Computed values

formula & space group & system & theory & remark & result \\
\hline
elementary step Mo(NH2)Cl* → Mo(NH2)* + Cl* on β-Mo2N(001) (Mo/N termination) & - & - & harmonic transition-state theory on optB88-vdW//rev-vdW-DF2 & the same calculation in rev-vdW-DF2 missed its lab check on barriers & log10(k_rev/s⁻¹) at 300 °C, per site at unit coverages 12.1 \\
hydroxylated (101) face of α-cristobalite (SiO2) bearing 4.9 Q³ silanols per nm² & - & etch step (*O)3SiH + HF(g) → (*O)2SiHF + *OH (HF breaking the Si-O back bond), cell area 1.63 nm² & r²SCAN+rVV10 & - & ZPE correction to Ea (adsorbed state → TS) -0.06 eV; ΔZPE (separated reactants → TS) 0.01 eV; ZPE(adsorbed reactant state) − ZPE(separated reactants) 0.08 eV; change in zero-point energy from the separated reactants to the product 0.10 eV \\
reaction Ni(iPr-amd)2(g) + 2 SiH3CH3(g) → NiSi2(s) + 2 CH3CH(CH3)NCCH2(g) + 2 CH3CN(g) + 2 C2H2(g) + 9 H2(g) & - & iPr-amd: N,N'-diisopropylacetamidinate & ωB97M-V with measured sublimation enthalpies and rev-vdW-DF2's formation energy of the solid & this method missed its lab check & reaction enthalpy at 298 K 9.94 eV \\
bare Pt(111) surface & - & reaction MoCl5 → MoCl4* + Cl* at a full inhibitor layer of acetylacetone (enol) (bound by Hacac → C5H7O2* + ½ H2; 2.4 per nm²), less one molecule per cell,, surface cell area 1.67 nm² & r²SCAN+rVV10 & not checked against measurements & TS energy relative to separated reactants -2.84 eV; transition-state energy relative to the adsorbed state 0.34 eV; increase in TS energy caused by the inhibitor, relative to the uninhibited surface, each at its best site 0.27 eV; reaction energy to the adsorbed products, relative to the separated reactants -3.11 eV \\
the reaction Nb(CH3)3Cl2* + Si* → Nb(CH3)3Cl* + SiCl* on Si-terminated NbSi2(10-12) & - & - & rev-vdW-DF2 & the saddle has no imaginary mode on a rigid slab & dTS(Nb-Cl), breaking bond 2.61 Å; Cl-Si bond length in the transition state (forming bond) 2.50 Å; total net Bader charge of the adsorbed species in the TS geometry -1.14 e; change in forward activation energy on including zero-point energy -0.01 eV \\
Mn/β-Si3N4(0001) (single adatom, clean surface) & - & - & transition-state theory on r²SCAN+rVV10 & this method missed its lab check on barriers; the surface is metastable, as it has a lower form & k_hop per path along the easiest direction (T = 25 °C) 2e-14 s⁻¹; k_hop per path along the easiest direction (T = 100 °C) 3.7e-09 s⁻¹; k_hop per path along the easiest direction (T = 250 °C) 0.0037 s⁻¹; k_hop per path along the easiest direction (T = 400 °C) 7.8 s⁻¹ \\
amorphous InGaZnO4 (cooled at 270 K/ps) & - & hydroxyl's O at interstitial H (charge -1; with two electrons trapped on metals) & LAK ΔSCF on r²SCAN geometries & a learned potential made the glass; without the cell's charged background, about 0.2 eV higher per unit of positive charge; some sites may ionize in a larger cell; some sites aren't minima in HSE06; most sites include a lasting rearrangement of the glass; most sites are probably less stable than at charge +1 & O 1s core-level shift (CLS) from the mean O 1s binding energy of the defect-free film, averaged over the 3 sites with 1 In and 1 Ga nearest neighbours 1.83 eV; average O 1s chemical shift for oxygen bonded to 1 In, 1 Ga and 1 Zn (4 sites, relative to the mean oxygen binding energy in the defect-free film) 1.68 eV; O 1s core-level shift (CLS) from the mean O 1s binding energy of the defect-free film, averaged over the 4 sites with 1 In and 2 Zn nearest neighbours 1.25 eV \\
an isolated pair of neutral Ti and W atoms & - & lowest electronic state found, head-on collision, by centre-of-mass energy & scalar-relativistic MP2 & not checked against measurements; lacks spin-orbit coupling, which matters here; far from CCSD(T), as second order isn't enough & distance of closest approach at 1 eV 1.499 Å; distance of closest approach at 3 eV 1.463 Å; distance of closest approach at 10 eV 1.377 Å; distance of closest approach at 30 eV 1.240 Å \\
F on O's site in amorphous In-Ga oxide (In:Ga = 2:1) & - & at an O site originally bonded to Ga at 1.86 Å, Ga at 1.94 Å, In at 2.26 Å, Fermi level at the conduction band minimum, against ½F2 and ½O2 & HISS & a learned potential made the glass; not checked against measurements; one site in one model & defect formation energy, q = +1 -0.48 eV \\
N2H4* → 2 NH2* step on Ru(0001) bearing an adlayer of 5.9 NH/nm² & - & supercell area of 1.02 nm² & r²SCAN+rVV10//rev-vdW-DF2 & the same calculation in rev-vdW-DF2 missed its lab check on clean surfaces' barriers; any barrier to entering the layer is left out & transition-state energy relative to the gas-phase reactant -1.00 eV \\
the gas-phase dissociative ionization e⁻ + Hf(NMe2)3(OEt) → Hf(NMe2)3 + OEt⁺ (rearranged) + 2 e⁻ & - & - & PBE0-D3(BJ)//ωB97X-D3(BJ) & not checked against measurements & thermodynamic threshold (T = 0 K) 11.44 eV \\
WP2 & C2/m & r2SCAN structure, axes b < c < a & r²SCAN + Boltzmann transport with a constant mean free path & this method missed its lab check; the bands' parts of the mean Hall coefficient nearly cancel, so unequal scattering could change even its sign; so anisotropic that a polycrystal's value can lie far from the mean & apparent Hall density at T = 295 K based on the magnitude of the average RH 1.75 ×10²² cm⁻³; μH/λ at 295 K (mean free path λ in nm) 1.32 cm²/Vs \\
bare TiN(100) & - & ordered monolayer of the thiol C2H6S (R-SH → RS* + ½ H2, R = ethyl), 4.48 molecules per nm², 2 per cell & r²SCAN+rVV10 on rev-vdW-DF2 geometries & not checked against measurements & average reaction energy per adsorbate (uncoated surface and gas as reference, negative = favourable) -1.39 eV; work function of the surface without the monolayer 2.78 eV \\
amorphous Si2N2O & - & reaction Si-N + HBr → Si-Br + H-N of one molecule with one Si-N bond, at one 1.73 Å bond picked for a low transition state, with the attacked Si bonded to 1 O and 3 N, and the leaving N to 3 Si at angles of 93° and 156° to the bond & PBE0-D3(BJ) on r²SCAN+rVV10 geometries & not checked against measurements; a learned potential made the glass & initial-state energy (molecule next to the bond) referenced to the free gas and the bare glass 0.44 eV \\
wurtzite GaN with 4.17% La on the cation sublattice & - & zero stress, one Ga46La2N48 special quasirandom structure (SQS) & DFT-PBEsol & not checked against measurements & thickness-mode electromechanical coupling coefficient kt² 1.8 % \\
boron segregated at the Ru(0001)∥Ta-terminated WC-type TaN(0001) coincidence interface & - & solute coverage 1 atom per 1.01 nm², 16:13 coincidence cell, 13.9° rotation, TaN strained 2.2% and 2.2% & DFT (r2SCAN) & not checked against measurements; an idealized interface, with no sites tried inside the TaN; the host has moments that may be an artifact; the conductor would break within itself first & energy to move a solute from an interstitial site in bulk Ru to the Ru fracture surface (negative if bound) -1.21 eV \\